We ran r²SCAN on NbAuZn4 (P6/mmm) and found that its average atomic basin volume of niobium from Bader analysis is 15.4 Å3, its average atomic basin volume of gold from Bader analysis is 21.5 Å3 and its average atomic basin volume of zinc from Bader analysis is 13.6 Å3.

We ran HSE on K2TiOSe2 (C2/m) and found that its calculated band gap is 3.00 eV.

We ran r²SCAN on HfNiAuAl (P-3m1) and found that its average atomic basin volume of hafnium from Bader analysis is 13.9 Å3, its average atomic basin volume of nickel from Bader analysis is 17.8 Å3, its average atomic basin volume of gold from Bader analysis is 25.1 Å3 and its average atomic basin volume of aluminum from Bader analysis is 8.2 Å3.

We ran r2SCAN+rVV10 on Au(H5O2)(NO3)4·H2O (C2/c) and found that its 5d-projected electron count per Au site in the occupied bands is 8.9, its centroid of the occupied Au 5d PDOS (E_VBM = 0) is -3.22 eV, its 2p-projected electron count per N site in the occupied bands is 1.8, its centroid of the occupied N 2p PDOS (E_VBM = 0) is -7.75 eV, its 1s-projected electron count per H site in the occupied bands is 0.4 and its centroid of the occupied H 1s PDOS (E_VBM = 0) is -7.25 eV.

When quadruple perovskite AgCu3V4O12 is calculated with r²SCAN, the average partial charge on silver by Bader partitioning is 0.77 e, the average partial charge on copper by Bader partitioning is 1.16 e, the average partial charge on vanadium by Bader partitioning is 2.25 e and the average partial charge on oxygen by Bader partitioning is -1.10 e.

When Pd4AuIn3 (P4/mmm) is calculated with r²SCAN, the resistivity × MFP, worst axis is 11.6 ×10⁻¹⁶ Ω m².

We ran r²SCAN on Rh2CrGa (I4/mmm) and found that its elastic shear modulus is 90.2 GPa, its modulus of elasticity is 236 GPa, its Poisson ratio is 0.31, its volumetric mass density is 10 g/cm³, its hydrostatic bulk modulus is 207 GPa and its universal anisotropy index A^U is 1.8.

We ran r2SCAN+rVV10 on La8Sb4AsSe3 (R-3m) and found that its Fermi-level DOS projected onto La 5d orbitals (per eV per La atom) is 0.58, its Fermi-level DOS projected onto La 4f orbitals (per eV per La atom) is 0.099, its Fermi-level DOS projected onto Sb 5s orbitals (per eV per Sb atom) is 0.002, its Fermi-level DOS projected onto Sb 5p orbitals (per eV per Sb atom) is 0.095, its Fermi-level DOS projected onto As 4s orbitals (per eV per As atom) is 0.002 and its Fermi-level DOS projected onto As 4p orbitals (per eV per As atom) is 0.076.

We ran r²SCAN on Mg2Rh3Si (Cmmm) and found that its bare Drude plasma energy is 4.73 eV, its smallest principal value of unscreened ħω_p is 4.44 eV, its position of the lowest plasmon resonance is 18.42 eV, its plasmonic quality factor −ε1/ε2 at 633 nm is 0.11, its αs (opaque sample) is 43 % and its luminous transmittance of a 10 nm thick film is 27 %.

When LaRu3Si7 (R-3c) is calculated with r²SCAN, the reflectivity at 450 nm is 47 %, the reflectivity at 550 nm is 45 %, the reflectivity at 633 nm is 44 % and the reflectivity at 650 nm is 43 %.

When Ag3Mn(IO3)6 (P-1) is calculated with r²SCAN, the conduction-band effective mass along the [10−1] axis is 1.3 m_e and the electron effective mass me* at 21° to [1−11] is 17 m_e.

We ran r²SCAN on Sr2PdSn2O8 (C2/m) and found that its electric field gradient Vzz at Sr is -6.65 ×10²¹ V/m², its EFG asymmetry parameter η at the Sr site is 0.10, its abs(CQ) for Sr is 49.0 MHz, its highest nuclear quadrupole resonance frequency of strontium is 8.17 MHz, its electric field gradient Vzz at Sn is 9.83 ×10²¹ V/m² and its EFG asymmetry parameter η at the Sn site is 0.50.

When Ba2Y3S6 (C2/m) is calculated with r2SCAN+rVV10, the spectral width of the indefinite-permittivity range is 0.00 eV and the mean ε2 over 800–2500 nm (interband only, no Drude term) is 0.28.

We ran r²SCAN on Mg5Pd2Au (Pbam) and found that its DOS at EF with SOC is 0.28 per eV per atom.

We ran r2SCAN+rVV10 on Na4LaY3Te8 (R-3m) and found that its Y–Te nearest-neighbor distance is 3.10 Å, its Na–Te nearest-neighbor distance is 3.16 Å and its La–Te nearest-neighbor distance is 3.19 Å.

When YCuAu4Ga2 (R-3m) is calculated with r²SCAN, the formation enthalpy is -0.41 eV/atom.